DFT results

| compound | symmetry | system | method | remark | result |
|---|---|---|---|---|---|
| Na2BiSbTe4 | P2/m | Pb substituting for Sb, 1 in 4 | PBEsol | - | calculated widest gap near the Fermi level 0.896 eV; calculated gap between filled and empty levels 0.000 eV |
| ordered Ge0.5Si0.5O2 | Pmmm | neutral vacancy on the O sublattice (next to 3 Si), 48 atoms/cell | SCAN | - | calculated widest gap near the Fermi level 2.393 eV; calculated gap between filled and empty levels 2.393 eV |
| Cs3F3O3Te | R3 | S replacing O, 1-in-9 replacement | HSE06 | - | calculated widest gap near the Fermi level 3.722 eV; calculated gap between filled and empty levels 3.722 eV |
| Cd5Se6Zn | P1 | - | DD-RSH-CAM | - | calculated widest gap near the Fermi level 2.039 eV; calculated gap between filled and empty levels 2.039 eV |
| InBiO4 | Cmmm | N substituting for O (next to 2 Bi and 1 In), 1 in 16 | HSE06 | doubtful: the cell isn't fully relaxed | calculated widest gap near the Fermi level 0.760 eV; calculated gap between filled and empty levels 0.760 eV; net spin moment of the cell 1 μB; largest spin moment on one atom 0.866 μB |
| I2PdSe6 | - | 2D sheet | rVV10 | - | calculated widest gap near the Fermi level 0.910 eV; calculated gap between filled and empty levels 0.910 eV |
| ordered Sr0.75Ca0.25O | Cmmm | - | HSE06 | - | calculated widest gap near the Fermi level 4.816 eV; calculated gap between filled and empty levels 4.816 eV |
| ZrOTe | P4/nmm | Se substituting for Te, 1 in 8 | HSE06+D3(BJ) | - | calculated widest gap near the Fermi level 1.376 eV; calculated gap between filled and empty levels 1.376 eV |